First-principles data

| Crystal | System | Functional | Remark | ZFS parameter D (spin-spin only) [MHz] | Magnitude of the spin-spin contribution to the fine-structure parameter E [MHz] |
|---|---|---|---|---|---|
| 4H-silicon carbide | Ca$_{Si}$, 4H polytype, charge +1, spin 3/2, on the quasi-cubic site of Si, about Cs symmetry | DD-PBE0 on HSE06 geometries | such values missed their lab check; a state with opposed spins is lower; the ground state is unsure; not corrected for spin contamination; values under 150 MHz may be the supercell's; D's sign means little | -213 | 62 |
| sapphire (alumina) | Ge$_{Al}$–C$_{O}$ complex, charge +1, spin 1, about C1 symmetry | DD-PBE0 on HSE06 geometries | such values missed their lab check; not corrected for spin contamination | 22224 | 215 |
| diamond (carbon) | Sn$_{C}$–Mg$_{C}$ complex, charge +2, spin 1, about C3v symmetry | r2SCAN on HSE06 geometries | such values missed their lab check; probably depends on the cell's size; not corrected for spin contamination | 738 | 0.00 |
| bixbyite indium oxide | N$_{O}$–Ga$_{In}$ complex, charge +3, spin 1, on the In site with 6 O at a mean 2.19 Å, about C1 symmetry | PBEsol on HSE06 geometries | such values missed their lab check; the ground state is unsure; not corrected for spin contamination | 26505 | 169 |
| 3C-gallium phosphide | V$_{Ga}$–N$_{P}$ complex, charge -1, spin 1, about C3v symmetry | HSE06 hybrid DFT | such values missed their lab check; not corrected for spin contamination | 808 | 0.00 |